Q: What does SCAN give for a (0001)-oriented film of Al2O3 (thickness of about 9 Å, with substitution of the outermost Al by In)?
A: The ionization potential is 4.7 eV.

Task: estimate the DFT-PBE result for CoNiSi2 (Pmm2).
Answer: N(E) within ~0.2 eV of E_F 0.373 states/eV per atom, ⟨v_F⟩ 3.915 10⁵ m/s, spin polarization near E_F -22.15 % and largest local magnetic moment (spin contribution) 0.303 Bohr magnetons